First-principles data

| crystal | space group | system | functional | formation energy [eV] |
|---|---|---|---|---|
| InGa5N6 | P3m1 | neutral Ga vacancy (site 2 of 5), 36-atom cell, from the pure elements | GGA-PBEsol | 7.67 |